DFT results

At the r2SCAN level, Ag₂ScInO₄ (P-3m1) shows a hydrostatic pressure coefficient of the energy gap of 12.7 meV/GPa, a calculated hydrostatic deformation potential of the gap (dE_g/dlnV) of -1.61 eV, a calculated direct-gap volume deformation potential a_V of -3.69 eV and a bulk modulus B of 127 GPa.